DFT results

| crystal | space group | method | remark | E_f [eV atom⁻¹] | experiment |
|---|---|---|---|---|---|
| CaPtO3 | P63/mmc | PBEsol | - | -1.5 | - |
| RhAg2Cu3 | P3m1, no. 156 | r2SCAN | - | 0.1 | - |
| V3SnC | Cmcm, no. 63 | PBEsol | - | -0.4 | - |
| ZrO2 | Pbcn, no. 60 | PBEsol | - | -3.5 | ZrO2 (phase not stated): formation enthalpy -1101.3 kJ/mol, or -3.8047 eV/atom (298 K) |
| Ta2Cu3 | P4/nmm, no. 129 | PET-OMat-S (machine-learned potential) | - | 0.1 | - |
| IrZrTe4 | P2/m, no. 10 | OFR2 | doubtful: it includes the strain energy of another functional's geometry | -0.5 | - |
| TaNb2W4Cr | R-3m, no. 166 | BLYP | doubtful: it includes the strain energy of another functional's geometry | 0.0 | - |
| LuGeNO2 | Imma, no. 74 | r2SCAN | - | -2.0 | - |